Computed values

According to r2SCAN meta-GGA, MnNi4In (P4/mmm) (remark: the magnetic order is undecided) has a total magnetic moment per atom of 0.1 μ_B/atom. At the r2SCAN+rVV10 level, orthorhombic perovskite NaSbO₃ shows a total magnetic moment per atom of 0.0 μ_B/atom.